Calculated properties

- amorphous InGaZnO₄, In atom (bonded to 6 O; 3.88 Å from the defect) at an O vacancy holding one H (charge +1; as H on metal; the missing O was bonded to 1 In, 1 Ga and 1 Zn; nearest metals Zn at 2.0 Å, Ga at 2.0 Å, In at 2.5 Å, Ga at 2.7 Å and Ga at 3.1 Å): r2SCAN (remark: such values missed their lab check, which had only other elements; a learned potential made the glass) quadrupole coupling C_Q of ¹¹⁵In -98 MHz, field-gradient asymmetry η 0.59
- In-Ga-O in the amorphous phase (In:Ga at. ratio 3:1), In atom (bonded to 5 O at 2.07 to 2.30 Å), defect-free, quenched sample 4: LAK on r²SCAN geometries (remark: such values missed their lab check, which had only other elements; a learned potential made the glass) quadrupole coupling C_Q of ¹¹⁵In 292 MHz
- In-Ga-O in the amorphous phase (In:Ga at. ratio 1:1), In atom (bonded to 6 O; 3.02 Å from the defect) at interstitial H (charge +1; as a hydroxyl; nearest metals Ga at 2.5 Å, Ga at 2.6 Å, In at 2.7 Å, In at 3.0 Å and In at 3.0 Å): HSE06 on r²SCAN geometries (remark: such values missed their lab check, which had only other elements; a learned potential made the glass) quadrupole coupling C_Q of ¹¹⁵In 351 MHz
- amorphous In₂O₃, In atom (bonded to 6 O at 2.11 to 2.25 Å) (the higher in coupling of 2 such), defect-free, quenched sample 4: LAK on r²SCAN geometries (remark: such values missed their lab check, which had only other elements; a learned potential made the glass) quadrupole coupling C_Q of ¹¹⁵In 178 MHz
- amorphous multicomponent oxide with In, Ga and Zn cations in a mole ratio of 4:1:1, In atom (bonded to 5 O; 3.40 Å from the defect) at interstitial H (charge +1; as a hydroxyl; nearest metals In at 2.6 Å, Zn at 2.6 Å, In at 2.7 Å, In at 2.8 Å and Ga at 3.2 Å): r2SCAN (remark: such values missed their lab check, which had only other elements; a learned potential made the glass; the sign means little, as η is near 1) quadrupole coupling C_Q of ¹¹⁵In -151 MHz, field-gradient asymmetry η 0.98
- In-Zn-O in the amorphous phase (In:Zn at. ratio 5:1), In atom (bonded to 6 O at 2.14 to 2.32 Å), defect-free, quenched sample 2: LAK on r²SCAN geometries (remark: such values missed their lab check, which had only other elements; a learned potential made the glass) quadrupole coupling C_Q of ¹¹⁵In -121 MHz
- amorphous multicomponent oxide with In, Ga and Zn cations in a mole ratio of 10:1:1, In atom (bonded to 6 O at 2.15 to 2.32 Å), defect-free, quenched sample 3: r2SCAN (remark: such values missed their lab check, which had only other elements; a learned potential made the glass) quadrupole coupling C_Q of ¹¹⁵In 79 MHz, field-gradient asymmetry η 0.83
- amorphous In-Ga-Zn oxide (In:Ga:Zn = 1:1:2), In atom (bonded to 5 O; to 6 O without the defect; 2.48 Å from the defect) at an O vacancy holding two H (charge 0; as two H on metals; the missing O was bonded to 3 In and 1 Zn; nearest metals In at 2.1 Å, Zn at 2.3 Å, In at 2.5 Å, In at 2.6 Å and Zn at 3.4 Å): HSE06 on r²SCAN geometries (remark: such values missed their lab check, which had only other elements; a learned potential made the glass; includes a lasting rearrangement of the glass) quadrupole coupling C_Q of ¹¹⁵In 211 MHz